Computed values

HSE06 hybrid DFT predicts that the point defect Sn(Te) in zinc blende ZnTe has a distance from the Sn atom to its nearest neighbour, Zn (charge -2) of 2.49 Å and a displacement of the Sn atom from the lattice site (charge -2) of 0.04 Å. DD-PBE0 on HSE06 geometries gives the point defect O(i) in bixbyite indium sesquioxide (Ia-3) (charge +1, spin 1/2, about C1 symmetry, nucleus: In with 6 O at 2.16 to 2.23 Å, 4.69 Å from the atom with the most spin) (remark: the isotropic part lacks core polarization) an isotropic ¹¹⁵In hyperfine coupling a of -4.67 MHz and an axial ¹¹⁵In hyperfine coupling b (A∥ = a + 2b) of 0.39 MHz. CCSD(T)//ωB97X-D3(BJ) gives the gas-phase dissociative ionization e⁻ + Y(SiH3)Cl2 → YCl2 + SiH3⁺ + 2 e⁻ (remark: not checked against measurements) a thermochemical threshold energy at 0 K of 10.56 eV. DD-PBE0 on r²SCAN geometries predicts that interstitially incorporated Na in H-containing amorphous SiOCN (11% H) (charge +1, Fermi level at mid-gap, mean over cells' lowest sites) (remark: not checked against measurements; the glass is a bond-switching model; the glass settled further in some cells) has a solution energy (against a free Na atom) of -2.65 eV. ωB97M-V//ωB97X-D3(BJ) gives the reactant complex of the gas-phase abstraction Rh(C2H4)2(acac) + CH3 → Rh(CH3C(O)CHC(CH2)O)(C2H4)2 + CH4 (doublet; acac: acetylacetonate) (remark: not checked against measurements) an enthalpy at 298 K relative to the separated reactants of -47.7 kJ/mol. r²SCAN-D4/SMD//B3LYP-D4 gives the aqueous cleavage of the Ge-Si bond of Ge(OH)3-SiH3 (a cluster model of SiGe) by F⁻ (3 further explicit waters, etchant at 1 mol/L, associative path) (remark: this method missed its lab check) a Gibbs energy of the product complex relative to the separated reactants (25 °C) of -8.6 kJ/mol. ωB97X-D3(BJ) gives gaseous Si(OMe)2(OtBu)⁻ (singlet, anion of: (tert-butoxo)dimethoxosilicon) a zero-point energy of 5.720 eV. r²SCAN+rVV10 predicts that a 4-layer WSe2 slab with the stacking sequence AbA CaC BcB CbC (sites lettered from the bottom, anions in capitals) (remark: not checked against measurements) has a valence band maximum relative to the vacuum above (at Γ) of -5.048 eV, a share of the valence band maximum on layer 1 from the bottom of 18 %, a share of the valence band maximum on layer 2 from the bottom of 48 %, a share of the valence band maximum on layer 3 from the bottom of 29 %, a share of the valence band maximum on layer 4 from the bottom of 5 % and a conduction band minimum relative to the vacuum above (at 0.53 of the way from Γ to K) of -3.783 eV. DD-PBE0 gives interstitial O in amorphous Ga-Zn oxide (Ga:Zn = 1:5) (at a site where it rests at charge 0 as a peroxide ion, with O bonded to Zn at 1.94 Å, Zn at 2.00 Å, and O bonded to Zn at 1.96 Å, Zn at 1.97 Å) (remark: a learned potential made the glass; not checked against measurements, and a related check on crystals missed; one site in one model) a transition level below conduction band (0/-2) of 1.59 eV and a transition level above valence band (0/-2) of 2.06 eV. ωB97M-V/SMD//B3LYP-D4 gives the aqueous cleavage of the In-P bond of InCl2(H2O)-PH2 (a cluster model of InP) by HBr (3 further explicit waters, etchant at 1 mol/L, its parts already together, a path on which the metal first binds the new group) (remark: this method missed its lab check; the change with temperature is unreliable; the metal has fewer neighbors than in many solids, so may react far more easily than its film; the metal may hold too few waters; ωB97M-V's barriers on metals are below measured ones) a Gibbs energy barrier at 80 °C (largest rise from the reactants or any minimum reached first) of 47.5 kJ/mol and a log10 of the Eyring rate per bond in s⁻¹ (80 °C, 1 mol/L of preassociated etchant) of 5.8. r²SCAN+rVV10 predicts that ZrO2:Ge,Ti (3.12 and 3.12 cat%, respectively) in the monoclinic P21/c phase (stress-free, one quasi-random Zr30GeTiO64 cell) has a monoclinic angle of 99.0 degrees and a volume per cation site of 34.84 Å³. r²SCAN+rVV10//rev-vdW-DF2 gives the reaction Ru(acac)(CO)* → Ru(acac)* + CO* on Ru(10-15) (acac: acetylacetonate) (remark: this method puts whole depositions too far uphill) a reaction energy (each species adsorbed separately) of -0.19 eV.